With DFT (r2SCAN), we obtain for tetragonal WNi2Cu in P4/mmm a density of states N(E) averaged over approximately E_F ± 0.2 eV of 0.519 states/eV per atom and an average Fermi velocity of 4.571 10⁵ m/s.
Calculations on a neutral Sn vacancy in orthorhombic Sn2Ge3SiN8 in Imm2 (28-atom supercell, elemental reference states) with MACE-MPA-0 (machine-learned potential) yield an E_form of 5.38 eV.
With hybrid DFT (HSE06), we obtain for tetragonal K2AgBr5 in I4mm a computed energy gap of 0.68 eV.
Calculations on Al substituting for Sn (site 2 of 3) in Sn3Ge12Si in P3m1 (1 in 9) with DFT (LDA) (remark: doubtful) yield a total magnetic moment per cell of 0.000 μB and a highest spin magnetic moment among all atomic sites of 0.000 μB.
Calculations on a (110)-oriented film of Hf5RuRh4 (thickness: approx. 9 Å) with HISS yield a density of states N(E) averaged over approximately E_F ± 0.2 eV of 0.338 states/eV per atom.
Calculations on tetragonal Fr2SnI4(100) in I4/mmm (9.2 Å thick layer) with hybrid DFT (HSE06) yield a surface energy per unit area of 0.07 J m-2.
With mTASK, we obtain for Na4TlI5 in Immm a computed energy gap of 4.98 eV.
With WC, we obtain for rhombohedral KBiSSe(11-20) in R3m (6.2 Å thick layer) a computed direct band gap of 1.163 eV.
Calculations on a neutral Cu-on-S antisite (next to 3 Cr and 1 Cu) in CuZnCr4S8 in F222 (28-atom cell) with DFT-PBEsol yield a mean outward displacement of first-shell atoms from the defect site of 0.138 angstrom and a maximum host-atom displacement Δr_max of 0.428 angstrom.
With r2SCAN+SOC, we obtain for the (11-20) surface of HfZrAsP in P-3m1 (9.2 Å film) a vacuum work function of 3.93 eV.
Calculations on orthorhombic SrMg4Ga2(100) in Cmmm (11.3 Å thick layer) with hybrid DFT (HSE06) yield a vacuum work function of 3.72 eV.
With DFT (r2SCAN), we obtain for the (110) surface of CuAlGe in F-43m (6.1 Å film) an average distance from each atom to its closest neighbor of 2.481 angstrom, an extent of the slab's atomic coordinates along the surface normal of 4.275 angstrom and a separation of the closest pair of atoms of 2.448 angstrom.
With hybrid DFT (HSE06), we obtain for monoclinic Al2Te3(010) in Cc (12.7 Å thick layer) a surface energy per unit area of 0.30 J m-2.
With optB88-vdW, we obtain for cubic Ba2TiSnO6 in Fm-3m a Θ_D (elastic) of 539.2 K.
With hybrid DFT (HSE06), we obtain for Ge substituting for Si in Sc3SiTe2 in C2/m (1 in 6) a substitution energy E_sub of -0.31 eV.
Calculations on Se at the O position in a sheet of Ge2O3 (1 in every 18 substituted) with revTPSS (remark: doubtful) yield an ionization energy of 5.80 eV.